r2SCAN predicts that intermetallic Fe2Ga (P6222, No. 180) has a computed E_g of 0.00 eV.